First-principles data

amorphous Ga-Zn oxide (Ga:Zn = 1:1), Zn atom (bonded to 4 O; 3.26 Å from the defect) at interstitial H (charge -1; as H on metal; nearest metals Ga at 1.6 Å, Zn at 2.4 Å, Ga at 3.0 Å, Ga at 3.2 Å and Zn at 3.3 Å) by r²SCAN (remark: such values missed their lab check; a learned potential made the glass; usually not the lowest form at this charge) => QCC C_Q for Zn-67 19.1 MHz, EFG asymmetry parameter η 0.43
amorphous mixed oxide of indium, gallium and zinc in the atomic proportions 2:1:1, Zn atom (bonded to 4 O; 3.53 Å from the defect) at interstitial H (charge +1; as a hydroxyl; nearest metals Ga at 2.5 Å, In at 2.7 Å, In at 3.0 Å, In at 3.3 Å and Zn at 3.5 Å) by HSE06 on r²SCAN geometries (remark: such values missed their lab check; a learned potential made the glass) => QCC C_Q for Zn-67 26.9 MHz
low-density a-InGaZnO$_{4}$ model with ρ = 5.24 g·cm⁻³, Zn atom (bonded to 4 O; 3.74 Å from the defect) at an O vacancy (charge 0; the missing O was bonded to 1 In, 1 Ga and 1 Zn; nearest metals In at 1.4 Å, Ga at 1.4 Å, Zn at 2.6 Å, Zn at 3.4 Å and Zn at 3.5 Å) by LAK on r²SCAN geometries (remark: such values missed their lab check; a learned potential made the glass) => QCC C_Q for Zn-67 -17.2 MHz
amorphous mixed oxide of indium, gallium and zinc in the atomic proportions 3:1:2, Zn atom (bonded to 4 O; 3.71 Å from the defect) at an O vacancy holding one H (charge -1; as H on metal; the missing O was bonded to 2 In and 2 Zn; nearest metals In at 1.3 Å, In at 1.7 Å, In at 2.8 Å, Zn at 3.8 Å and Ga at 3.8 Å) by LAK on r²SCAN geometries (remark: such values missed their lab check; a learned potential made the glass; metals trap two of the electrons, and in HSE06 such forms are almost never as stable as charge +1) => QCC C_Q for Zn-67 -29.7 MHz
amorphous In-Ga-Zn oxide (In:Ga:Zn = 2:2:1), Zn atom (bonded to 5 O; 2.60 Å from the defect) at interstitial H (charge +1; as a hydroxyl; nearest metals Ga at 2.3 Å, Zn at 2.6 Å, Ga at 2.9 Å, In at 3.1 Å and Ga at 3.2 Å) by r²SCAN (remark: such values missed their lab check; a learned potential made the glass; includes a lasting rearrangement of the glass) => QCC C_Q for Zn-67 8.8 MHz, EFG asymmetry parameter η 0.81
amorphous mixed oxide of indium, gallium and zinc in the atomic proportions 1:3:6, Zn atom (bonded to 3 O; to 4 O without the defect; 2.92 Å from the defect) at an O vacancy (charge +2; the missing O was bonded to 1 Ga and 3 Zn; nearest metals Ga at 2.1 Å, Zn at 2.4 Å, Zn at 2.4 Å, Zn at 2.6 Å and Zn at 2.9 Å) by r²SCAN (remark: such values missed their lab check; a learned potential made the glass; includes a lasting rearrangement of the glass) => QCC C_Q for Zn-67 41.0 MHz, EFG asymmetry parameter η 0.28
amorphous In-Zn-O with In:Zn = 1:2, Zn atom (bonded to 4 O; 2.79 Å from the defect) at interstitial H (charge +1; as a hydroxyl; nearest metals Zn at 2.5 Å, Zn at 2.6 Å, In at 2.6 Å, In at 2.6 Å and Zn at 2.8 Å) by HSE06 on r²SCAN geometries (remark: such values missed their lab check; a learned potential made the glass) => QCC C_Q for Zn-67 -11.8 MHz
amorphous mixed oxide of indium, gallium and zinc in the atomic proportions 1:1:4, Zn atom (bonded to 4 O at 1.89 to 2.19 Å), defect-free, quenched sample 3 by HSE06 on r²SCAN geometries (remark: such values missed their lab check; a learned potential made the glass; the sign means little, as η is near 1) => QCC C_Q for Zn-67 -16.4 MHz
amorphous mixed oxide of indium, gallium and zinc in the atomic proportions 5:1:6, Zn atom (bonded to 5 O at 1.95 to 2.29 Å), defect-free, quenched sample 3 by LAK on r²SCAN geometries (remark: such values missed their lab check; a learned potential made the glass) => QCC C_Q for Zn-67 21.2 MHz
amorphous mixed oxide of indium, gallium and zinc in the atomic proportions 1:1:2, Zn atom (bonded to 4 O; 3.54 Å from the defect) at an O vacancy holding one H (charge -1; as H on metal; the missing O was bonded to 1 In, 1 Ga and 2 Zn; nearest metals Zn at 2.0 Å, Ga at 2.0 Å, In at 2.1 Å, Zn at 2.3 Å and Zn at 3.4 Å) by r²SCAN (remark: such values missed their lab check; a learned potential made the glass; it may ionize in a larger cell; metals trap two of the electrons, and in HSE06 such forms are almost never as stable as charge +1) => QCC C_Q for Zn-67 25.6 MHz, EFG asymmetry parameter η 0.87
amorphous mixed oxide of indium, gallium and zinc in the atomic proportions 4:2:3, Zn atom (bonded to 4 O; 3.53 Å from the defect) at an O vacancy holding two H (charge +2; as one H on metal and a hydroxyl; the missing O was bonded to 3 In and 1 Zn; nearest metals In at 2.0 Å, Zn at 2.1 Å, In at 2.3 Å, In at 2.7 Å and Ga at 3.1 Å) by r²SCAN (remark: such values missed their lab check; a learned potential made the glass) => QCC C_Q for Zn-67 16.3 MHz, EFG asymmetry parameter η 0.51
amorphous mixed oxide of indium, gallium and zinc in the atomic proportions 1:2:1, Zn atom (with a share of the trapped electrons; neighbours O at 1.97, 2.02 and 2.22 Å; nearest metal Ga at 2.44 Å; 2.02 Å from the defect) at an O vacancy holding one H (charge -1; as H on metal; the missing O was bonded to 3 Ga; nearest metals Ga at 1.4 Å, Zn at 2.0 Å, Ga at 2.3 Å, Zn at 3.0 Å and Ga at 3.2 Å) by r²SCAN (remark: such values missed their lab check; a learned potential made the glass; metals trap two of the electrons, and in HSE06 such forms are almost never as stable as charge +1; the sign means little, as η is near 1) => QCC C_Q for Zn-67 -28.4 MHz, EFG asymmetry parameter η 0.91
amorphous In-Ga-Zn oxide (In:Ga:Zn = 2:1:3), Zn atom (bonded to 4 O; 2.10 Å from the defect) at an O vacancy (charge +2; the missing O was bonded to 1 In, 1 Ga and 2 Zn; nearest metals Zn at 2.1 Å, Zn at 2.1 Å, In at 2.4 Å, Ga at 2.6 Å and In at 3.0 Å) by r²SCAN (remark: such values missed their lab check; a learned potential made the glass) => QCC C_Q for Zn-67 21.1 MHz, EFG asymmetry parameter η 0.80
amorphous mixed oxide of indium, gallium and zinc in the atomic proportions 4:1:1, Zn atom (bonded to 4 O at 1.91 to 2.06 Å), defect-free, quenched sample 1 by LAK on r²SCAN geometries (remark: such values missed their lab check; a learned potential made the glass; the sign means little, as η is near 1) => QCC C_Q for Zn-67 -24.2 MHz
amorphous Ga-Zn oxide (Ga:Zn = 1:5), Zn atom (bonded to 4 O; 2.60 Å from the defect) at interstitial H (charge -1; as a hydroxyl; nearest metals Zn at 2.5 Å, Zn at 2.5 Å, Zn at 2.6 Å, Zn at 2.6 Å and Zn at 3.1 Å) by HSE06 on r²SCAN geometries (remark: such values missed their lab check; a learned potential made the glass; metals trap two of the electrons, and in HSE06 such forms are almost never as stable as charge +1; includes a lasting rearrangement of the glass) => QCC C_Q for Zn-67 29.0 MHz
amorphous In-Ga-Zn oxide (In:Ga:Zn = 1:3:2), Zn atom (bonded to 4 O; 2.61 Å from the defect) at interstitial H (charge +1; as a hydroxyl; nearest metals Ga at 2.5 Å, Zn at 2.6 Å, Zn at 2.6 Å, Zn at 2.7 Å and Zn at 2.7 Å) by r²SCAN (remark: such values missed their lab check; a learned potential made the glass) => QCC C_Q for Zn-67 -11.7 MHz, EFG asymmetry parameter η 0.61
amorphous In-Zn oxide (In:Zn = 1:5), Zn atom (bonded to 4 O; 2.56 Å from the defect) at interstitial H (charge +1; as a hydroxyl; nearest metals Zn at 2.4 Å, Zn at 2.5 Å, Zn at 2.6 Å, Zn at 2.6 Å and Zn at 2.7 Å) by LAK on r²SCAN geometries (remark: such values missed their lab check; a learned potential made the glass; includes a lasting rearrangement of the glass) => QCC C_Q for Zn-67 29.5 MHz
amorphous Ga-Zn oxide (Ga:Zn = 2:1), Zn atom (bonded to 5 O; 3.73 Å from the defect) at an O vacancy holding one H (charge -1; as H on metal; the missing O was bonded to 2 Ga and 1 Zn; nearest metals Ga at 1.3 Å, Ga at 2.0 Å, Zn at 2.1 Å, Ga at 3.1 Å and Ga at 3.3 Å) by LAK on r²SCAN geometries (remark: such values missed their lab check; a learned potential made the glass; metals trap two of the electrons, and in HSE06 such forms are almost never as stable as charge +1) => QCC C_Q for Zn-67 26.2 MHz
amorphous In-Zn-O with In:Zn = 1:1, Zn atom (bonded to 5 O at 1.93 to 2.41 Å), defect-free, quenched sample 1 by r²SCAN (remark: such values missed their lab check; a learned potential made the glass) => QCC C_Q for Zn-67 21.7 MHz, EFG asymmetry parameter η 0.74